PBEsol on HSE06 geometries gives a Ga dangling bond (backed by two As and one O) (charge +1; 0.8 Å into the In0.5Ga0.5As from the interface; nearest its centre are Ga at 0.0 Å, O at 1.8 Å and As at 2.4 Å) in a stack of Al<sub>2</sub>O<sub>3</sub> on the cation-terminated (001) face of In<sub>0.5</sub>Ga<sub>0.5</sub>As (remark: atoms' shifts narrowly missed their lab check; one small model of the interface; the alloy is an ordered stand-in) an initial-state Ga 2p binding energy shift due to the defect, for a single atom 0.0 Å from the defect centre of 1.15 eV, an initial-state O 1s binding energy shift due to the defect, for a single atom 1.8 Å from the defect centre of 0.64 eV, an initial-state As 3d binding energy shift due to the defect, for a single atom 2.4 Å from the defect centre of 0.46 eV, an initial-state As 3d binding energy shift due to the defect, for a single atom 2.5 Å from the defect centre of 0.52 eV, an initial-state Al 2p binding energy shift due to the defect, for a single atom 3.3 Å from the defect centre of 0.32 eV and an initial-state In 3d binding energy shift due to the defect, for a single atom 3.5 Å from the defect centre of 0.27 eV.
PBEsol on HSE06 geometries gives an O vacancy with added 2 H (charge +4; 1.9 Å into the amorphous InGaZnO4 from the interface; nearest its centre are Ga at 1.2 Å, O at 1.3 Å and H at 1.5 Å) in a stack of amorphous Al2O3 on amorphous InGaZnO4 (remark: atoms' shifts narrowly missed their lab check; one small model of the interface; includes a wider rearrangement of the stack; atoms move off their sites; the passivant doesn't stay bonded at the defect) an initial-state Ga 2p binding energy shift due to the defect, for a single atom 3.2 Å from the defect centre of 0.85 eV, an initial-state Ga 2p binding energy shift due to the defect, for a single atom 3.3 Å from the defect centre of 0.98 eV, an initial-state O 1s binding energy shift due to the defect, for a single atom 3.3 Å from the defect centre of 0.03 eV, an initial-state Zn 2p binding energy shift due to the defect, for a single atom 3.3 Å from the defect centre of 0.60 eV, an initial-state Al 2p binding energy shift due to the defect, for a single atom 3.5 Å from the defect centre of 1.54 eV and an initial-state Ga 2p binding energy shift due to the defect, for a single atom 3.6 Å from the defect centre of 0.74 eV.
PBEsol on HSE06 geometries predicts that an N vacancy (charge 0; spin moment 1 μB; 1.6 Å into the Al0.25Ga0.75N from the interface at the N face (000-1) of GaN; nearest its centre are Ga at 1.9 Å, Ga at 1.9 Å and Ga at 1.9 Å) in a stack of pseudomorphic Al0.25Ga0.75N on GaN(0001) (remark: atoms' shifts narrowly missed their lab check; one small model of the interface; the alloy is an ordered stand-in) has an initial-state Ga 2p binding energy shift due to the defect, for a single atom 3.2 Å from the defect centre of 0.02 eV, a defect-induced initial-state N 1s binding-energy shift averaged over 2 atoms 3.2 Å from the defect center of 0.01 eV, an initial-state N 1s BE shift due to the defect for the atom with the lower of 2 distinct values 3.3 Å from its center of -0.12 eV and a mean initial-state N 1s core-level shift (CLS) in binding energy due to the defect for 2 atoms at 3.3 Å from its centre (higher in value of 2 inequivalent sets there) of -0.01 eV.